Calculations on Ba6Gd2Te3O18 in R-3m with r²SCAN yield an average volume per atom of 15.2 Å³ per atom.

With r²SCAN, we obtain for CaMo3Tc3Ge6 in P6mm an average volume per atom of 16.5 Å³ per atom.